Simulation summary

reaction Ru(EtCp)(dmpd)* → Ru(CH3C(CH)CHC(CH2)CH3)(EtCp)* + H* on Ru(0001) precovered with 5.0 O per nm², 1.59 nm² cell, dmpd: 2,4-dimethylpentadienyl by r²SCAN+rVV10//rev-vdW-DF2 (remark: the same calculation in rev-vdW-DF2 missed its lab check on clean surfaces' barriers) -> activation energy from the adsorbed reactant 0.49 eV, change in transition-state energy from the clean surface, with both energies relative to the gas 0.18 eV
the reaction Hacac* → acac* + H* on Rh(111), Hacac: acetylacetone (enol), acac: acetylacetonate by optB88-vdW//rev-vdW-DF2 (remark: the same calculation in rev-vdW-DF2 missed its lab check) -> activation energy from the adsorbed reactant 0.82 eV, saddle-point energy with respect to the gaseous reactant -0.75 eV
reaction chain-C6* → CCCC* + C2* on Si-terminated tetragonal MoSi2(112), chain-C6: a chain of bare carbon atoms by r²SCAN+rVV10//rev-vdW-DF2 (remark: the same calculation in rev-vdW-DF2 missed its lab check) -> activation energy from the adsorbed reactant 2.48 eV
loss of one H atom from adsorbed CH3NH2 to the N/Ti-terminated TiN(100) surface, leaving CH3NH* and H* by RPBE//rev-vdW-DF2 -> activation energy from the adsorbed reactant 1.14 eV, saddle-point energy with respect to the gaseous reactant 0.78 eV
the reaction C2H2* → 2 CH* on Mo(321) by rev-vdW-DF2 (remark: this method missed its lab check) -> activation energy from the adsorbed reactant 1.26 eV, saddle-point energy with respect to the gaseous reactant -2.58 eV
SiH2CH3* dissociation into CH3* and SiH2* on W(110) by rev-vdW-DF2 (remark: this method missed its lab check) -> activation energy from the adsorbed reactant 1.05 eV
loss of one H atom from adsorbed CH3CH2C to the Co/Si-terminated CoSi(100) surface, leaving CH3CHC* and H* by r²SCAN+rVV10//rev-vdW-DF2 (remark: the same calculation in rev-vdW-DF2 missed its lab check; the slab's lower magnetic state isn't used) -> activation energy from the adsorbed reactant 0.77 eV
SiICH2CHCH2(a) → CH2CHCH2(a) + SiI(a) at the Si-terminated CoSi2(111) surface by r²SCAN+rVV10//rev-vdW-DF2 (remark: the same calculation in rev-vdW-DF2 missed its lab check) -> activation energy from the adsorbed reactant 1.32 eV
the reaction Co(CO)(NO)* → Co(NO)* + CO* on Al/Co-terminated CoAl(110) by RPBE//rev-vdW-DF2 (remark: may include the slab's own magnetism; the top lies below the separated reactants or products) -> activation energy from the adsorbed reactant -0.03 eV
surface reaction CH2NH2_ads → CHNH2_ads + H_ads on single-crystal Cu(111) by r²SCAN+rVV10//rev-vdW-DF2 (remark: the same calculation in rev-vdW-DF2 missed its lab check) -> activation energy from the adsorbed reactant 1.10 eV
reaction cyclo[CH2CHCHCHCHCH]* → C6H6* + H* on Si-terminated C54-TiSi2(111) by rev-vdW-DF2 (remark: this method missed its lab check) -> activation energy from the adsorbed reactant 0.54 eV
reaction Ir(MeCp)(chd)* → Ir(chd)* + (MeCp)* on Ir(111) precovered with 3.7 NH per nm², 1.61 nm² cell, chd: 1,3-cyclohexadiene by r²SCAN+rVV10//rev-vdW-DF2 (remark: the same calculation in rev-vdW-DF2 missed its lab check on clean surfaces' barriers; the search may have missed a lower arrangement of the layer; DFT didn't follow the whole path) -> activation energy from the adsorbed reactant 0.97 eV
the reaction CH3C(CH)NCHCHNC(CH2)CH3* → CH3C(CH)NCHCHNC(CH)CH3* + H* on Al/Ni-terminated NiAl(110) by r²SCAN+rVV10//rev-vdW-DF2 (remark: the same calculation in rev-vdW-DF2 missed its lab check) -> activation energy from the adsorbed reactant 0.40 eV
the reaction SiCl2I* → SiClI* + Cl* on Ni-terminated δ-Ni2Si(100) (axes b < a < c) by r²SCAN+rVV10//rev-vdW-DF2 (remark: the same calculation in rev-vdW-DF2 missed its lab check; a bond is so stretched that an adsorbate may be little more than its pieces) -> activation energy from the adsorbed reactant 0.33 eV
CH3CH(CH2)CH3 ligand loss from Al(CH3CH(CH2)CH3)I* to give AlI* and CH3CH(CH2)CH3* on the Al-terminated γ-TiAl(110) surface by RPBE//rev-vdW-DF2 -> activation energy from the adsorbed reactant 0.43 eV
loss of one H atom from adsorbed COOH to the Al/Sc-terminated Al3Sc(111) surface, leaving CO2* and H* by RPBE//rev-vdW-DF2 -> activation energy from the adsorbed reactant 0.62 eV